Calculated properties

HISS gives the (010) surface of CoNi2Te2 (Ibam) (10.4 Å film) (remark: doubtful: it includes the strain energy of another functional's geometry) an E_surf of 0.37 J m-2.
HISS gives the (100) Cd₅S₃Te₂ surface (Imm2) (8.6 Å film) a theoretical bandgap energy of 2.80 eV. In the lab, CdS0.6Te0.4 (alloy) shows an optical gap of 1.54 eV (film, direct allowed transition, Tauc plot).
r²SCAN gives the (010) InAuAs₂ surface (C2/m) (5.5 Å film) (remark: doubtful) a mean density of states in a window of roughly ±0.2 eV centred on E_F of 0.302 states/eV per atom.
MACE-MPA-0 (machine-learned potential) predicts that Sn₄Se₅ (I4/m) has a bulk modulus K of 36 GPa.
HSE12+SOC gives Li₄SrBi₂ (R3̄m) an electron effective mass m* of 0.31 m_0.
r²SCAN predicts that Hf at the Nb position (Hf_Nb) (site 2 of 4) in VNb₄O₁₂ (P1) (1 in 8) (remark: doubtful: the cell isn't fully relaxed) has a substitution energy E_sub of -1.62 eV.
LDA predicts that NbB2 (P-3m1) has a mean density of states in a window of roughly ±0.4 eV centred on E_F of 0.343 states/eV per atom.
rVV10 predicts that CrPO₅ (P4/n) has a bulk modulus K of 49 GPa.
r²SCAN gives a neutral Sn vacancy in Cd2Sn2As3Sb (C2) (32-atom cell) an average outward displacement of the defect's nearest neighbors of -0.678 Å and a maximum atomic displacement in the host lattice of 2.402 Å.
r2SCAN+SOC gives a neutral C antisite on the Mo site (C_Mo) in Ta₂MoSi₂C₅ (P3m1) (40-atom cell, from the pure elements) (remark: doubtful: it includes the strain energy of another functional's geometry) an energy of formation of 2.53 eV.
r2SCAN+D3(BJ) predicts that the (001) surface of SrLa2SnO6 (P21/c) (6.0 Å film) has an E_surf of 0.94 J m-2.
LDA gives Si substituting for Ge in CoAlGe (P4/nmm) (1 in 8) (remark: doubtful: it includes the strain energy of another functional's geometry) a substitution energy E_sub of -0.40 eV.
GGA-PBEsol gives In at the Ge position (In_Ge) in Hf₂TiGeO₈ (Cmmm) (1 in 4) a theoretical largest gap near E_F of 1.651 eV and a theoretical occupied-unoccupied gap of 0.000 eV.
r2SCAN+D3(BJ)-ATM gives a neutral vacant Se site (Va_Se) (site 2 of 6) in Na₂In₂GeSe₆ (Cc) (44-atom cell, from the pure elements) (remark: doubtful: it includes the strain energy of another functional's geometry) an energy of formation of 1.43 eV.
r²SCAN gives a neutral vanadium antisite on the Si site in V₆SiC₃ (P2₁/m) (40-atom cell) a mean density of states in a window of roughly ±0.4 eV centred on E_F of 0.598 states/eV per atom.
PET-MAD-S 1.6 (machine-learned potential) gives CaMg3CuSe5 (Imm2) a V/N of 21.0 Å^3/atom.
HSE06 gives F substituting for C (next to 2 Ta and 4 Ti) in TaTi4C5 (I4/m) (1 in 15) a substitution energy E_sub of -2.18 eV.
HSE06 predicts that Ge substituting for Ga (site 3 of 4) in Ga4Al3N5P2 (Cm) (1 in 8) has a substitution energy E_sub of 2.24 eV.
r²SCAN predicts that MgZnVO₄ (Imma) has a density of 4.661 g/cc, an average distance from each atom to its closest neighbor of 1.888 Å, a lattice parameter a of 5.967 Å, a cell length b of 6.031 Å, a lattice parameter c of 8.103 Å and an average distance d_avg from Mg to the 6 nearest atoms of 2.078 Å.
PBEsol+SOC predicts that Bi at the Pt position (Bi_Pt) in half-Heusler TiPtGe (F4̄3m) (25% Bi) has a theoretical occupied-unoccupied gap of 0.000 eV.
r²SCAN gives a (0001)-oriented slab of Ta₅Mo₂ (about 13 Å thick ({111} on the underlying cubic axes), with Nb for the outermost Ta) a mean density of states in a window of roughly ±0.2 eV centred on E_F of 1.121 states/eV per atom.
HSE06 gives the (112̄0) Zr₃N₂ surface (R3m) (4.8 Å film) a work function Φ of 3.17 eV.
SG4 gives WMoO₆ (Pm) a theoretical minimum vertical band gap of 2.425 eV.
LDA gives Sr₂PtSn₆ (P3̄m1) a mean density of states in a window of roughly ±0.2 eV centred on E_F of 0.463 states/eV per atom.